Computed values

We ran transition-state theory on rev-vdW-DF2//r2SCAN+rVV10 on the reaction AlMe2(OiPr) → AlC4H10O* + CH3* (AlMe2(OiPr) = isopropoxodimethylaluminium) at a full inhibitor layer of acetic acid (bound by AcOH → C2H3O2* + ½ H2; 7.4 per nm²) on W(110) (clean surface) (10 Pa gas pressure, 1.48 nm² cell) (remark: not checked against measurements; from a constrained structure, not a true saddle; the final products' energy is unknown; with estimated vibrations) and found that its log10(r_net / s⁻¹) per site at 150 °C, competing reactions neglected is -78.3, its log10(r_net / s⁻¹) per site at 250 °C, competing reactions neglected is -63.8 and its log10(r_net / s⁻¹) per site at 350 °C, competing reactions neglected is -54.0.
We ran transition-state theory on HSE06-D3(BJ)//r2SCAN+rVV10 on the reaction Ru(dmbd)(CO)3 → Ru(dmbd)(CO)2* + CO (Ru(dmbd)(CO)3 = tricarbonyl(2,3-dimethylbutadiene)ruthenium) on a-Al₂O₃ (7.2 OH/nm²) (10 Pa gas pressure, 1.11 nm² cell) (remark: r2SCAN+rVV10 missed its lab check on sticking probabilities; one patch of a glass that a learned potential made; the slab has a lower form) and found that its log10(r_net / s⁻¹) per site at 150 °C, competing reactions neglected is -9.4, its log10(r_net / s⁻¹) per site at 250 °C, competing reactions neglected is -7.9, its log10(r_net / s⁻¹) per site at 350 °C, competing reactions neglected is -6.9 and its log10(r_net / s⁻¹) per site at 450 °C, competing reactions neglected is -6.1.
When the reaction NH2* + MeSH → SMe* + NH3 (MeSH = methanethiol) on a-Si₃N₄ with 4.3 NH₂/nm² and 4.3 NH/nm² (10 Pa gas pressure, 1.16 nm² cell) is calculated with transition-state theory on optB88-vdW//r2SCAN+rVV10 (remark: r2SCAN+rVV10 missed its lab check on sticking probabilities; its edge-sharing tetrahedra may be unusually reactive; one patch of a glass that a learned potential made; the slab has a lower form), the log10(r_net / s⁻¹) per site at 150 °C, competing reactions neglected is -6.6, the log10(r_net / s⁻¹) per site at 250 °C, competing reactions neglected is -5.3, the log10(r_net / s⁻¹) per site at 350 °C, competing reactions neglected is -4.4 and the log10(r_net / s⁻¹) per site at 450 °C, competing reactions neglected is -3.8.
We ran transition-state theory on optB88-vdW//r2SCAN+rVV10 on the reaction O-H* + MoOCl4 → O-MoOCl3* + HCl at a full inhibitor layer of acetic acid (bound by AcOH + OH* → C2H3O2* + H2O; 3.4 per nm²) on a-SiO₂ (4.1 OH/nm²) (10 Pa gas pressure, 1.45 nm² cell) (remark: not checked against measurements; an unconfirmed saddle; one patch of a glass that a learned potential made; the separated products may be too high; the slab has a lower form; with estimated vibrations) and found that its log10(r_net / s⁻¹) per site at 250 °C, competing reactions neglected is -13.8, its log10(r_net / s⁻¹) per site at 400 °C, competing reactions neglected is -10.9 and its log10(r_net / s⁻¹) per site at 550 °C, competing reactions neglected is -9.1.
We ran transition-state theory on optB88-vdW//r2SCAN+rVV10 on the reaction HCOOH → O2CH* + H* (by O-H scission, with the H going to the surface's N) on bare TiN(100) slab (10 Pa gas pressure, 1.16 nm² cell) (remark: r2SCAN+rVV10 missed its lab check on sticking probabilities; the product can fall back, so it assumes a further step that takes 1 s) and found that its log10(r_net / s⁻¹) per site at 150 °C, competing reactions neglected is 4.6, its log10(r_net / s⁻¹) per site at 250 °C, competing reactions neglected is 2.7, its log10(r_net / s⁻¹) per site at 350 °C, competing reactions neglected is 0.1 and its log10(r_net / s⁻¹) per site at 450 °C, competing reactions neglected is -1.7.
When the reaction pyridine → C5H5N(H)* (in which the surface's O-H bond parts, with what it took from the surface in brackets) on a-WO₃ surface (4.1 OH nm⁻²) representing the native oxide of tungsten (10 Pa gas pressure, 1.46 nm² cell) is calculated with transition-state theory on HSE06-D3(BJ)//r2SCAN+rVV10 (remark: r2SCAN+rVV10 missed its lab check on sticking probabilities; no saddle was found; one patch of a glass that a learned potential made; the product can fall back, so it assumes a further step that takes 1 s), the log10(r_net / s⁻¹) per site at 150 °C, competing reactions neglected is 3.4, the log10(r_net / s⁻¹) per site at 250 °C, competing reactions neglected is 0.4, the log10(r_net / s⁻¹) per site at 350 °C, competing reactions neglected is -1.6 and the log10(r_net / s⁻¹) per site at 450 °C, competing reactions neglected is -3.1.
We ran transition-state theory on r2SCAN+rVV10 on the reaction Si-H* + MoCl5 → Si-Cl* + MoHCl4 at a full inhibitor layer of butylphosphonic acid (bound by BuPO3H2 + H* → PC4H10O3* + H2; 5.1 per nm²) on H-terminated Si(100)-(2×1), one H per surface dimer atom (10 Pa gas pressure, 1.18 nm² cell) (remark: not checked against measurements; a surface atom is drawn up, over an unknown barrier; from a constrained structure, not a true saddle; other bonds change too; the final products' energy is unknown; with estimated vibrations) and found that its log10(r_net / s⁻¹) per site at 250 °C, competing reactions neglected is -23.1, its log10(r_net / s⁻¹) per site at 400 °C, competing reactions neglected is -18.0 and its log10(r_net / s⁻¹) per site at 550 °C, competing reactions neglected is -14.8.
When the reaction RuCpEt(CO)2 → C9H9O2Ru* + H* (by C-H scission; RuCpEt(CO)2 = dicarbonyl(cyclopentadienyl)(ethyl)ruthenium) at a full inhibitor layer of acetylacetone (enol) (bound by Hacac → C5H7O2* + ½ H2; 2.5 per nm²) on Ru(0001) (clean surface) (10 Pa gas pressure, 1.57 nm² cell) is calculated with transition-state theory on r2SCAN+rVV10 (remark: not checked against measurements; assumes that the H is carried off; the inhibitors move aside, over an unknown barrier; with estimated vibrations), the log10(r_net / s⁻¹) per site at 150 °C, competing reactions neglected is -9.1, the log10(r_net / s⁻¹) per site at 250 °C, competing reactions neglected is -7.9 and the log10(r_net / s⁻¹) per site at 350 °C, competing reactions neglected is -7.1.
We ran transition-state theory on ωB97M-V//r2SCAN+rVV10 on the reaction [C4H9S]* + Hf(OtBu)4 → OtBu* + [C4H9S]Hf(OtBu)3 (Hf(OtBu)4 = tetrakis(tert-butoxo)hafnium) at a full inhibitor layer of butanethiol (bound by BuSH + OH* → C4H9S* + H2O; 3.3 per nm²), less one molecule per cell, on a-HfO₂ (6.7 OH/nm²) (10 Pa gas pressure, 1.19 nm² cell) (remark: not checked against measurements; crowded by its periodic images; in the adsorbed product the ligand only bridges to the surface; no saddle was found; one patch of a glass that a learned potential made; the products lie above the transition state; with estimated vibrations) and found that its log10(r_net / s⁻¹) per site at 150 °C, competing reactions neglected is -13.9, its log10(r_net / s⁻¹) per site at 250 °C, competing reactions neglected is -11.0 and its log10(r_net / s⁻¹) per site at 350 °C, competing reactions neglected is -9.0.
We ran transition-state theory on rev-vdW-DF2//r2SCAN+rVV10 on the reaction O-H* + Si(nPr)(OMe)3 → O-Si(nPr)(OMe)2* + MeOH (Si(nPr)(OMe)3 = trimethoxy(propyl)silane) on a-TiO₂ (4.1 OH/nm²) (10 Pa gas pressure, 1.46 nm² cell) (remark: this method missed its lab check on sticking probabilities; one patch of a glass that a learned potential made; the saddle covers only part of the step; the saddle may be that of another motion; with estimated vibrations) and found that its log10(r_net / s⁻¹) per site at 150 °C, competing reactions neglected is -0.4, its log10(r_net / s⁻¹) per site at 250 °C, competing reactions neglected is -1.4, its log10(r_net / s⁻¹) per site at 350 °C, competing reactions neglected is -2.1 and its log10(r_net / s⁻¹) per site at 450 °C, competing reactions neglected is -2.5.
We ran transition-state theory on rev-vdW-DF2//r2SCAN+rVV10 on the reaction MoCl5 → MoCl4* + Cl* at a full inhibitor layer of isopropanol (bound by iPrOH → C3H7O* + ½ H2; 3.9 per nm²) on Mo(110) (clean surface) (10 Pa gas pressure, 1.54 nm² cell) (remark: not checked against measurements; other bonds change too; the inhibitors move aside, over an unknown barrier; the product can fall back, so it assumes a further step that takes 1 s; with estimated vibrations) and found that its log10(r_net / s⁻¹) per site at 250 °C, competing reactions neglected is 2.0, its log10(r_net / s⁻¹) per site at 400 °C, competing reactions neglected is 1.6 and its log10(r_net / s⁻¹) per site at 550 °C, competing reactions neglected is 1.3.
We ran transition-state theory on r2SCAN+rVV10 on the reaction O-H* + HfCl4 → O-HfCl3* + HCl at a full inhibitor layer of (dimethylamino)trimethylsilane (bound by SiMe3(NMe2) + H* → SiC3H9* + C2H7N; 2.7 per nm²) on amorphous MoO3 with 4.1 OH per nm² (a model of molybdenum's native oxide) (1.46 nm² cell, gas at 10 Pa) (remark: not checked against measurements; a surface atom is drawn up, over an unknown barrier; from a constrained structure, not a true saddle; one patch of a glass that a learned potential made; the products lie above the transition state; with estimated vibrations) and found that its log10(r_net / s⁻¹) per site at 150 °C, competing reactions neglected is -0.1, its log10(r_net / s⁻¹) per site at 250 °C, competing reactions neglected is 0.4 and its log10(r_net / s⁻¹) per site at 350 °C, competing reactions neglected is 0.8.
When the reaction N-H* + MoCl5 → N-MoCl4* + HCl at a full inhibitor layer of (dimethylamino)trimethylsilane (bound by SiMe3(NMe2) + H* → SiC3H9* + C2H7N; 2.5 per nm²), less one molecule per cell, on a-Si₂N₂O with NH₂, OH and NH surface densities of 1.7, 3.4 and 3.4 nm⁻² (10 Pa gas pressure, 1.18 nm² cell) is calculated with transition-state theory on r2SCAN+rVV10 (remark: not checked against measurements; its edge-sharing tetrahedra may be unusually reactive; one patch of a glass that a learned potential made; the slab has a lower form; with estimated vibrations), the log10(r_net / s⁻¹) per site at 250 °C, competing reactions neglected is -4.3, the log10(r_net / s⁻¹) per site at 400 °C, competing reactions neglected is -3.7 and the log10(r_net / s⁻¹) per site at 550 °C, competing reactions neglected is -3.3.
We ran transition-state theory on r2SCAN+rVV10 on the reaction O-H* + HfCl4 → O-HfCl3* + HCl at a full inhibitor layer of butylphosphonic acid (bound by BuPO3H2 + OH* → PC4H10O3* + H2O; 5.6 per nm²), less one molecule per cell, on Cu₂O(100) with 5.6 bridging OH/nm² (model of native copper oxide) (10 Pa gas pressure, 1.43 nm² cell) (remark: not checked against measurements; from a constrained structure, not a true saddle; the reference layer relaxed to a lower form; the true top may be higher; with estimated vibrations) and found that its log10(r_net / s⁻¹) per site at 150 °C, competing reactions neglected is -7.2, its log10(r_net / s⁻¹) per site at 250 °C, competing reactions neglected is -5.9 and its log10(r_net / s⁻¹) per site at 350 °C, competing reactions neglected is -4.9.
When the reaction butanal → C4H7O* + H* (as an enolate) on hydroxylated m-ZrO₂(-111), bridging OH coverage 4.5 nm⁻² (10 Pa gas pressure, 1.33 nm² cell) is calculated with transition-state theory on HSE06-D3(BJ)//r2SCAN+rVV10 (remark: r2SCAN+rVV10 missed its lab check on sticking probabilities; a by-product's leaving isn't counted; includes a rearrangement of the surface; the product can fall back, so it assumes a further step that takes 1 s; with estimated vibrations), the log10(r_net / s⁻¹) per site at 150 °C, competing reactions neglected is -3.8, the log10(r_net / s⁻¹) per site at 250 °C, competing reactions neglected is -5.7, the log10(r_net / s⁻¹) per site at 350 °C, competing reactions neglected is -7.1 and the log10(r_net / s⁻¹) per site at 450 °C, competing reactions neglected is -8.1.
We ran transition-state theory on r2SCAN+rVV10 on the reaction [C5H7O2]* + Hf(MeCp)2Me(OMe) → Me* + [C5H7O2]Hf(MeCp)2(OMe)* (Hf(MeCp)2Me(OMe) = methoxo(methyl)bis(methylcyclopentadienyl)hafnium) at a full inhibitor layer of acetylacetone (enol) (bound by Hacac → C5H7O2* + ½ H2; 2.7 per nm²) on Cu(111) (clean surface) (10 Pa gas pressure, 1.48 nm² cell) (remark: not checked against measurements; a product has no bond to the surface, and might desorb; from a constrained structure, not a true saddle; the true top may be higher; with estimated vibrations) and found that its log10(r_net / s⁻¹) per site at 150 °C, competing reactions neglected is -6.8, its log10(r_net / s⁻¹) per site at 250 °C, competing reactions neglected is -6.2 and its log10(r_net / s⁻¹) per site at 350 °C, competing reactions neglected is -5.7.